Calculated properties

Within G0W0 from HSE06, In2GeTe (I-42d) is found to have a min. E_g^dir (G0W0, HSE06 start) of 0.49 eV and an excess of the smallest direct quasiparticle bandgap over the fundamental one in one-shot GW from HSE06 of 0.00 eV.

RbAg2I3 (Cmcm) was studied in G0W0 from HSE06, where its min. E_g^dir (G0W0, HSE06 start) equals 4.01 eV and its excess of the smallest direct quasiparticle bandgap over the fundamental one in one-shot GW from HSE06 equals 0.00 eV.